Calculated properties

## ZnNiZr4 (I422, No. 97)
r²SCAN results
volume: 19 Å3/atom